crystal & space group & case & functional & remark & substitution energy E_sub [eV] \\
\hline
Sc5TeSe5 & P-1 & bromine substitutional on selenium (site 3 of 3), substitution level 1/15 & HSE06 & - & 1.06 \\
Sr-Ag-In compound Sr5Ag2In & Fmmm & sodium substitutional on strontium (9-fold site), substitution level 1/20 & PBEsol & - & 0.46 \\
Al4Zr2C5 (aluminum zirconium carbide) & R-3m & silver substitutional on zirconium, substitution level 1/6 & PBEsol & - & 6.75 \\
WAs2 (tungsten arsenide) & C2/m & bismuth substitutional on arsenic (8-fold site), substitution level 1/24 & HSE06 & doubtful: it includes the strain energy of another functional's geometry & 1.80 \\
Co-Ag-Cu compound CoAg2Cu & Pmm2 & iron substitutional on copper, substitution level 1/8 & SOGGA & doubtful: it includes the strain energy of another functional's geometry & 0.39 \\
Sc2VIr5B2 & P4/mbm & C substituting for B, 1 in 8 & r2SCAN & doubtful & 2.66 \\
LiSr3IrO6 & R-3c & La substituting for Sr, 1 in 12 & r2SCAN & doubtful & -2.29 \\
Y3Sc5N8 (yttrium scandium nitride) & C2/m & carbon substitutional on nitrogen (site 1 of 4), substitution level 1/16 & r²SCAN+D3(BJ)+SOC & - & 4.27 \\
ordered ZnSe0.25Te0.75 & P-43m & arsenic substitutional on selenium, substitution level 1/4 & HSE06 & doubtful & 2.12 \\
CaBiS2Br & C2/m & arsenic substitutional on sulfur (4-fold site), substitution level 1/12 & HSE06 & - & 2.25 \\
tialite (Al2TiO5) & - & manganese substitutional on titanium, substitution level 1/6 & HSE06 & - & 5.14 \\
B4 MgSe & - & silver substitutional on magnesium, substitution level 1/24 & PBEsol+D3(BJ) & doubtful: it includes the strain energy of another functional's geometry & 3.67 \\
CsRbCd2Sb2 (cesium rubidium cadmium antimonide) & P4mm & silicon substitutional on antimony (site 1 of 2), substitution level 1/8 & PET-MAD-S 1.6 (machine-learned potential) & - & 1.90 \\
delafossite LaCuO2 & R-3m & phosphorus substitutional on copper, substitution level 1/8 & PBEsol & - & -0.75 \\
NbOBr2 & - & V substituting for Nb in a sheet, 1 in 8 & r2SCAN & - & 0.89 \\
In5N2PAs2 & Cm & sulfur substitutional on arsenic, substitution level 1/6 & PET-OMAD-S (machine-learned potential) & - & -1.07 \\
Cs2RbInI4 (cesium rubidium indium iodide) & P2/m & magnesium substitutional on indium, substitution level 1/4 & r2SCAN & - & 0.66 \\
Rb2AuCl (rubidium gold chloride) & R-3m & bromine substitutional on chlorine, substitution level 1/7 & PBEsol & - & 0.24 \\
Ti4PdS8 (titanium palladium sulfide) & C2/m & chlorine substitutional on sulfur (site 1 of 3), substitution level 1/16 & r²SCAN+SOC & doubtful: it includes the strain energy of another functional's geometry & -0.41 \\
orthorhombic SiAs2 & Pbam & gallium substitutional on silicon (site 1 of 2), substitution level 1/16 & PET-OMat-S+D3(BJ) (machine-learned potential) & - & 0.01 \\
SrY2O4 & Fd-3m & Lu substituting for Y, 1 in 8 & r2SCAN & - & 0.04 \\
Ba3CaTa2O9 (barium calcium tantalum oxide) & P-3m1 & niobium substitutional on tantalum, substitution level 1/6 & r²SCAN+rVV10 & - & 0.71 \\
B2 VRu & Pm-3m & La substituting for V, 1 in 16 & r²SCAN+SOC & - & 2.64 \\
Hf2AsP & R-3m & W substituting for Hf, 1 in 32 & r2SCAN & - & 3.08 \\
NbWS2Te2 & - & chlorine substitutional on sulfur (next to 2 Nb and 1 W) in a sheet, substitution level 1/12 & HSE06 & doubtful: the cells may differ in a second way, such as a distortion that only some of them made, so their differences needn't come from the stated change & -0.37 \\
Ta3Nb2VC6 (tantalum niobium vanadium carbide) & P3m1 & titanium substitutional on tantalum (site 2 of 3), substitution level 1/12 & MACE-MPA-0 (machine-learned potential) & - & -0.87 \\
Cs-K-Zn-Sn compound CsKZnSn & P2_1/m & silicon substitutional on tin, substitution level 1/8 & TM & doubtful: it includes the strain energy of another functional's geometry & 0.60 \\
ordered NbGa1.5Al1.5 & P-4m2 & tantalum substitutional on niobium, substitution level 1/8 & r2SCAN & doubtful & 0.54 \\
Ba2HgSbBi & Cmc2_1 & germanium substitutional on antimony, substitution level 1/6 & PBEsol & doubtful & 1.25 \\
ZrMo2VS8 & Imm2 & In substituting for Mo, 1 in 4 & PET-OMat-S (machine-learned potential) & doubtful: it includes the strain energy of another functional's geometry & 4.07 \\
Sc3PdNi2 & P4/mmm & Fe substituting for Ni, 1 in 8 & HSE06 & - & 1.61 \\
Mo-Al compound Mo3Al8 & C2/m & silicon substitutional on aluminum (site 2 of 4), substitution level 1/24 & SG4 & - & 0.01 \\